- trigonal PbMoF<sub>6</sub> [P312]: LDA mean atomic volume 15.3 Å³ per atom
- rhombohedral Ni<sub>2</sub>Co<sub>4</sub>Pd [R3m]: PBEsol (remark: doubtful: the average over energy may be far from the value at the Fermi level itself, and can even change the other way) DOS within ~0.2 eV of E<sub>F</sub> 1.177 states/eV per atom
- monoclinic Sn<sub>2</sub>SeTe [Cm], -1% uniaxial strain parallel to [100]: rev-vdW-DF2 hole eff. mass (directional harmonic avg.) 0.120 mₑ, strain energy 0.545 meV/atom, uniaxial stress (+ tensile, − compressive) -0.553 GPa
- orthorhombic Li<sub>2</sub>MgBr<sub>4</sub> [Cmmm], +1.6% uniaxial strain parallel to [010]: HSE06 calculated band-gap energy 5.83 eV